Calculated properties

At the DFT (PBEsol) level, interfacial diffusion of Ru at the Mo(110)/TiN(111) coincidence interface with Ti-terminated TiN (coincidence-site match of 14:13 surface cells, θ = 0.8°, TiN strain 0.2%, -2.7%) (remark: the same calculation in r2SCAN missed its lab check; an idealized interface) shows an E_segr vs the solute in its ground-state site in bulk Mo (<0 = bound) of -0.59 eV. At the r2SCAN meta-GGA level, C diffusion along the Σ13 (431)[-111] symmetric tilt grain boundary in bcc Mo (remark: this method missed its lab check) shows an E_segr vs the solute in its ground-state site in bulk Mo (<0 = bound) of -1.77 eV.